PtPdCu2, (110) film, about 8 Å thick; DFT (PBEsol); electronic density of states near the Fermi level (within about 0.2 eV) 1.488 states/eV per atom
CuGa$_4$Rh$_3$(100) in I4/mmm, thickness t = 6.0 Å; hybrid DFT (HSE06); electronic density of states near the Fermi level (within about 0.2 eV) 0.324 states/eV per atom
ScZn$_2$Zr(110) in P4/mmm, thickness t = 11.5 Å; r2SCAN+SOC; electronic density of states near the Fermi level (within about 0.2 eV) 0.759 states/eV per atom
Cu$_2$Ga$_2$YZr(11$\bar{2}$0) in P$\bar{6}$m2, thickness t = 8.5 Å; optB88-vdW; electronic density of states near the Fermi level (within about 0.2 eV) 0.947 states/eV per atom